Task: estimate the RPBE on rescaled r2SCAN geometries result for an isolated [110] nanowire with a diameter of 0.47 nm, made of Al3Ti (titanium trialuminide) (I4/mmm) (D0₂₂ phase, 6 atoms per 1D unit cell, Al4Ti2) (remark: this method missed its lab check on elements' work functions; partly reconstructed from the ideal cut; counted from a Fermi level inside its gap).
Answer: Φ 3.94 eV